Nb3Cu2S6 [P3m1]
functional: r²SCAN+rVV10
avg. Bader charge (Cu): 0.45 e
avg. Bader charge (Nb): 1.58 e
avg. Bader charge (S): -0.94 e

Eu4Bi2O [I4/mmm]
functional: r²SCAN+rVV10
avg. Bader charge (Eu): 1.28 e
avg. Bader charge (Bi): -1.82 e
avg. Bader charge (O): -1.46 e

PbBaNa2Sb2 [Pmc21]
functional: r²SCAN+rVV10
avg. Bader charge (Na): 0.81 e
avg. Bader charge (Ba): 1.28 e
avg. Bader charge (Pb): -0.03 e
avg. Bader charge (Sb): -1.43 e

CuLaGe [P-6m2]
functional: r2SCAN
avg. Bader charge (La): 1.54 e
avg. Bader charge (Cu): -0.46 e
avg. Bader charge (Ge): -1.08 e